DFT results

compound, case, functional, remark, Voronoi spin population of the atom [electrons]
4H-silicon carbide, "F_C-V_Si, 4H polytype, charge +2, spin 3/2, on the hexagonal site of Si and the quasi-cubic site of C, about Cs symmetry, nucleus: C with 4 Si at 1.88 to 1.89 Å, 2.91 Å from the atom with the most spin, mean of 2 alike", r²SCAN on HSE06 geometries, a state with opposed spins is lower; not HSE06's ground state, 0.045
diamond cubic silicon, "B_Si-Cr_i, charge +1, spin 2, about Cs symmetry, nucleus: Si with 1 B at 2.19 Å, 3 Si at 2.38 to 2.45 Å and 1 Cr at 2.61 Å, 2.61 Å from the atom with the most spin", PBEsol on HSE06 geometries, -, 0.059